First-principles data

DFT (PBEsol) gives LaInS2 (R-3m) an elastic tensor component C13 of 31.99 GPa, an elastic tensor component C33 of 65.29 GPa, an elastic tensor component C44 of 22.15 GPa, a VRH Poisson's ratio of 0.297, a longitudinal acoustic velocity (polycrystalline average) of 3.853 km/s and a transverse sound velocity vt of the polycrystalline aggregate of 2.071 km/s. DFT (PBEsol) predicts that HgGa4P4S (R3m) has an elastic tensor component C13 of 43.42 GPa, an elastic tensor component C33 of 169.1 GPa, an elastic tensor component C44 of 38.42 GPa, a VRH Poisson's ratio of 0.268, a longitudinal acoustic velocity (polycrystalline average) of 5.244 km/s and a transverse sound velocity vt of the polycrystalline aggregate of 2.954 km/s.